Compound; Symmetry; System; Functional; Remark; Result
SrCo₂GeN (100) surface; #63; 3.9 Å thin film; PBEsol; -; work function 3.30 eV
Sc2Mn2CSi2; I4/mmm; (100) surface, 3.8 Å film; PBEsol; -; "N(E) within ~0.2 eV of EF 0.611 states/eV per atom; max. atomic spin moment ms 2.427 μ_B"
EuFeO₃; #62; -; r²SCAN+SOC; not the ground state; "N(E) within ~0.4 eV of EF 0.705 states/eV per atom; max. atomic spin moment ms 6.142 μ_B; max. abs. orbital moment on a single atom 0.427 μ_B"
KZn₄P₃ (11-20) surface; #166; 6.0 Å thin film; PBEsol; -; calculated band gap Eg 0.45 eV
IrPd₃; #139; -; PBEsol; -; calculated band gap Eg 0.00 eV
Cd2BiSbO6; R3; -; HSE06; -; cell volume per atom 13.7 Å3/atom
ordered Si₀.₂₅Ge₀.₇₅O₂; #9; -; HSE06; -; calculated band gap Eg 5.63 eV
LaYRhCu; -; film, in (110) orientation,, roughly 10 Å in thickness, outermost La sites occupied by Sc; r2SCAN; doubtful; N(E) within ~0.2 eV of EF 0.898 states/eV per atom
Sn4Ge11Si; P3m1; neutral Sn vacancy (site 4 of 4), 48-atom cell; r2SCAN; doubtful: a label or description may not fit the structure that was computed; "mean outward NN displacement Δr around the defect -0.586 Å; maximum host-atom displacement Δr_max 2.095 Å"
BaRhO₆I; #149; neutral Rh self-interstitial (Rhᵢ), 27-site supercell; DD-RSH-CAM; -; "calculated widest band gap in the vicinity of the Fermi level 2.687 eV; calculated energy of the lowest unoccupied state relative to the highest occupied state 2.687 eV; net magnetic moment of the simulation cell (spin only) 1 μ_B; max. atomic spin moment ms 0.589 μ_B"
BaSrSn₃O₈; #8; -; PBEsol; -; cell volume per atom 15.5 Å3/atom
PtPdSi; P4/nmm; neutral Pt-on-Pd antisite, 24-atom cell, from the pure elements; revTPSS; doubtful: it includes the strain energy of another functional's geometry; defect formation enthalpy ΔHf 0.18 eV